Q: What does r2SCAN give for an O atom (bonded to 1 In, 1 Ga and 1 Zn; 3.66 Å from the defect) at an O vacancy (charge +2; the missing O was bonded to 1 In, 1 Ga and 1 Zn; nearest metals Ga at 1.8 Å, Zn at 1.8 Å, In at 2.2 Å, Zn at 2.8 Å and Zn at 3.3 Å) in low-density amorphous InGaZnO₄ (5.53 g/cm³) (remark: such values missed their lab check; a learned potential made the glass; the sign means little, as η is near 1)?
A: The quadrupole coupling C_Q of ¹⁷O is -3.67 MHz and the field-gradient asymmetry η is 0.98.